Calculated properties

We ran DFT (r2SCAN) on PtNi8 (I4/mmm) (FM spin arrangement) and found that its density of states within about 0.4 eV of the Fermi energy is 1.181 states/eV per atom, its spin polarization near the Fermi level is -74.61 % and its maximum spin magnetic moment on a single atom is 0.837 μB.

We ran DFT (r2SCAN) on MnCo2Pt8 (C2/m) and found that its density of states within about 0.4 eV of the Fermi energy is 0.798 states/eV per atom, its spin polarization near the Fermi level is -17.33 % and its maximum spin magnetic moment on a single atom is 3.977 μB.

When HfNb5WN7 (I4mm) is calculated with DFT (r2SCAN), the density of states within about 0.4 eV of the Fermi energy is 0.362 states/eV per atom.

We ran DFT (r2SCAN) on FePd2Au (P4/mmm) (magnetic configuration: parallel) and found that its density of states within about 0.4 eV of the Fermi energy is 0.587 states/eV per atom, its spin polarization near the Fermi level is -56.96 % and its maximum spin magnetic moment on a single atom is 3.485 μB.

We ran DFT (PBEsol) on Be3MoN3 (Cmcm) and found that its density of states within about 0.4 eV of the Fermi energy is 0.264 states/eV per atom.

We ran BEEF-vdW on CrNi2Al3 (P4/mmm) (remark: not the ground state) and found that its density of states within about 0.4 eV of the Fermi energy is 0.612 states/eV per atom and its maximum spin magnetic moment on a single atom is 2.112 μB.

We ran DFT (r2SCAN) on SrPt2Zn3 (Cmcm) and found that its density of states within about 0.4 eV of the Fermi energy is 0.370 states/eV per atom and its relative energy vs. the P6/mmm polymorph is -13.47 meV per atom.

We ran AM05+SOC on orthorhombic MnCoSi (Pnma) (+3% (001) biaxial strain, out-of-plane dimension fixed) and found that its density of states within about 0.4 eV of the Fermi energy is 0.671 states/eV per atom, its maximum spin magnetic moment on a single atom is 2.941 μB and its maximum absolute site-resolved orbital moment m_orb is 0.032 μB. When unstrained MnCoSi (TiNiSi type, Pnma) is measured, the ordered moment is 3 μB (for Mn, approximate).

We ran DFT (PBEsol) on MgNi2 (Pnma) and found that its density of states within about 0.4 eV of the Fermi energy is 1.045 states/eV per atom, its VRH shear modulus G is 59.42 GPa, its Hill-averaged Young's modulus is 154.5 GPa, its ν (Hill average) is 0.300, its longitudinal sound velocity v_l (polycrystalline) is 5.701 km/s and its shear sound speed (polycrystalline) is 3.047 km/s.

When CaBiF6 (R-3) is calculated with DFT (PBEsol) (remark: doubtful: the average over energy may be far from the value at the Fermi level itself, and can even change the other way), the density of states within about 0.4 eV of the Fermi energy is 0.340 states/eV per atom.

We ran MS-B86bl on Ta2AsP (Imm2) (Imm2 order with 50% unlike pairs) and found that its density of states within about 0.4 eV of the Fermi energy is 0.204 states/eV per atom.

When PdPtB (Pmn21) is calculated with TM, the density of states within about 0.4 eV of the Fermi energy is 0.269 states/eV per atom.